DFT results

- Ba₂Bi₂S₅ in C2/m, no. 12, hole carriers: HSE06 with spin–orbit coupling S at carrier concentration 1e+18 cm⁻³ and T = 900 K 700 μV K⁻¹, S at carrier concentration 1e+19 cm⁻³ and T = 900 K 507 μV K⁻¹, S at carrier concentration 1e+20 cm⁻³ and T = 900 K 315 μV K⁻¹, S at carrier concentration 1e+21 cm⁻³ and T = 900 K 146 μV K⁻¹
- Mg₃MoN₄ in C2/m, no. 12, hole carriers: HSE06 with spin–orbit coupling S at carrier concentration 1e+18 cm⁻³ and T = 900 K 647 μV K⁻¹, S at carrier concentration 1e+19 cm⁻³ and T = 900 K 450 μV K⁻¹, S at carrier concentration 1e+20 cm⁻³ and T = 900 K 257 μV K⁻¹, S at carrier concentration 1e+21 cm⁻³ and T = 900 K 106 μV K⁻¹